Calculated properties

RPBE//rev-vdW-DF2 predicts that the reaction Ru(C6H6)(chd)* + O* → Ru(cyclo[CH2CHCHCHCHCH])(C6H6)* + OH* on Ru(0001) precovered with 5.0 O per nm² (1.59 nm² cell, chd: 1,3-cyclohexadiene) has an activation barrier from the separately adsorbed reactants of 0.92 eV.
rev-vdW-DF2 predicts that the CH2CH(C)O* + O* → CHCH(C)O* + OH* step on the (111) surface of Mo (remark: this method missed its lab check) has an activation barrier from the separately adsorbed reactants of 1.55 eV.